First-principles data

Crystal  Symmetry  Functional  Remark  Ratio of electrical conductivity to relaxation time at 300 K without doping [×10¹⁸ per Ω m s]  Ratio of electrical conductivity to relaxation time at 600 K without doping [×10¹⁸ per Ω m s]  Ratio of electrical conductivity to relaxation time at 900 K without doping [×10¹⁸ per Ω m s]
ordered HgTe0.75S0.25  P-4m2, No. 115  r2SCAN + SOC  The undoped crystal's own electrons and holes change the coefficient by 10 μV/K or more up to 10¹⁹ per cm³ at 300 K, up to 10²⁰ at 600 K and up to 10²⁰ at 900 K, and the second set's often at heavier doping and lower temperature too. Those values, of which some even have their sign reversed, hang on the gap, and on giving electrons and holes the same relaxation time. r2SCAN usually makes a gap too narrow. HSE06 gives these bands a gap of 0.02 eV  0.59  1.8  3.4